Formula; Theory; Fe-F distance to the leaving ligand in the reactant [Å]; Total Wiberg-Mayer bond order to the leaving ligand; Relaxed force constant of the bond that breaks [N/m]; Bader charge on the leaving ligand in the reactant [e]; Electronic dissociation energy to unrelaxed fragments [kJ/mol]
the gas-phase reaction FeF2 → FeF + F; PBE0-D3(BJ); 1.748; 0.54; 406; -0.72; 548